| formula | space group | system | method | volume per atom [A^3/atom] |
|---|---|---|---|---|
| GaB$_2$N$_2$P | I$\bar{4}$m2 | +2.4% biaxial strain in the (001) plane | MACE-MPA-0 (machine-learned potential) | 9.8 |